compound & case & functional & remark & core-level Co 2p3/2 binding-energy shift (relative to the substrate's own line) [eV] & initial-state part of the Co 2p3/2 shift (relative to the substrate's own line) [eV] & final-state (screening) part of the Co 2p3/2 shift (relative to the substrate's own line) [eV] \\
\hline
bare (0001)-oriented cobalt surface & surface Co atom (bonded to 9 Co, and to Cl and Mo of the adsorbate; 0.2 Å above the adsorbate-free surface's top heavy atom) beside the adsorbed product of the step MoO2Cl2 → MoOCl2* + O*, coverage = 1.19/nm2 & r2SCAN ΔSCF on r2SCAN+rVV10 geometries & its lab check passed, but had no case like this; the product may have lower forms; about the mean of a spin-split line & -0.10 & -0.14 & 0.04 \\
pristine CoSi2(111) terminated by a complete Si–Co–Si triple layer & surface Co atom (bonded to 7 Si, and to Al of the adsorbate; 0.6 Å below the adsorbate-free surface's top heavy atom; one of 3 alike) beside reacted AlEt3 (split into C2H5Al (on Co and Si) and 2 × C2H5 (on Si)), coverage = 0.91/nm2 & r2SCAN ΔSCF on r2SCAN+rVV10 geometries & its lab check passed, but had no case like this; other products may be lower & -0.32 & -0.19 & -0.13 \\